Computed values

compound	symmetry	case	method	remark	result
orthorhombic W3GeSi5	Fmm2	pressurized to 12 GPa	DFT-PBE	-	density of states within about 0.2 eV of the Fermi level 0.091 states/eV per atom
orthorhombic ordered Nb0.5Ta0.5Si	Pmm2	-	DFT-PBE	-	density of states within about 0.2 eV of the Fermi level 0.378 states/eV per atom
PtSi	Pnma	on the lattice of NiSi	DFT (LDA)	-	density of states within about 0.2 eV of the Fermi level 0.185 states/eV per atom
orthorhombic Au4PbSiP2Bi2	Amm2	-	DFT-PBEsol	-	density of states within about 0.2 eV of the Fermi level 0.357 states/eV per atom
monoclinic Fe3PdNi2	C2/m	biaxially strained by +2% in the (001) plane	DFT (LDA)	-	density of states within about 0.2 eV of the Fermi level 0.937 states/eV per atom; spin polarisation near the Fermi level -50.37 %; largest spin moment on one atom 2.686 μB
Zr3SSe4Te	P3m1	-	DFT-r2SCAN	-	density of states within about 0.2 eV of the Fermi level 0.130 states/eV per atom
orthorhombic TiNiSi4	Amm2	pressurized to 5 GPa	DFT-PBEsol	doubtful: the average over energy may be far from the value at the Fermi level itself, and can even change the other way	density of states within about 0.2 eV of the Fermi level 0.561 states/eV per atom
BaWO3	Pm-3m	-	DFT (LDA)	-	density of states within about 0.2 eV of the Fermi level 0.342 states/eV per atom; shear modulus (Hill average) 112.8 GPa; Young's modulus (Hill average) 290.5 GPa; elastic constant C11 441.1 GPa; elastic constant C12 121.5 GPa; elastic constant C44 89.09 GPa